First-principles data

When Sb substituting for Te in monoclinic Cu2Al2S3Te (C2, No. 5) (substitution level 1/4) is calculated with r2SCAN+D3(BJ), the substitution energy is 1.6 eV.
When monoclinic CsKIn2I4 (P2/m, No. 10) is calculated with hybrid DFT (HSE06), the computed widest gap near the Fermi level is 3.044 eV and the computed gap between filled and empty levels is 3.044 eV.
We ran DFT (r2SCAN) on Zn substituting for Au in tetragonal Sc3CoAu2 (P4/mmm, No. 123) (5.56% Zn doping) (remark: doubtful) and found that its net spin moment of the cell is 4.966 μB.
When a (11-20)-oriented surface of trigonal BaZrPd2Sb2 (P-3m1, No. 164) (9.1 Å thick layer) is calculated with DFT (r2SCAN), the surface energy is 0.8 J/m².
When P substituting for O (site 4 of 4) in SrVSi2O7 (Cmcm) (1 in 28) is calculated with r2SCAN+rVV10, the net spin moment of the cell is 3 μB and the largest spin moment on one atom is 0.779 μB.
We ran PBEsol+U on Cr substituting for Co in rhombohedral CoOsF6 (R-3, No. 148) (substitution level 1/4) and found that its net spin moment of the cell is 19 μB and its largest spin moment on one atom is 2.959 μB.
When Bi substituting for Sn in cubic Au4Sn3 (I-43d, No. 220) (substitution level 1/12) is calculated with r2SCAN+SOC, the density of states within about 0.4 eV of the Fermi level is 0.351 states/eV per atom.
We ran DFT (PBEsol) on monoclinic HgPbSSe (P2/m, No. 10) and found that its electron effective mass is 0.30 electron masses.
When TaNbCo2 (P21/m) is calculated with DFT (PBEsol), the formation energy is -0.2 eV per atom.
We ran DFT (r2SCAN) on orthorhombic Rb2PdSe2 (Immm, No. 71) and found that its formation energy is -1.1 eV per atom.
We ran hybrid DFT (HSE06) on monoclinic strontium tungstate (P2/c, No. 13) and found that its computed band gap is 4.7 eV.
We ran DFT (r2SCAN) on the (010) surface of Ti5V3C2N2 (Cm) (6.8 Å film) and found that its mean distance to the nearest neighbour is 2.002 Å, its distance between the film's outermost nuclei is 6.193 Å and its shortest distance between two atoms is 1.932 Å.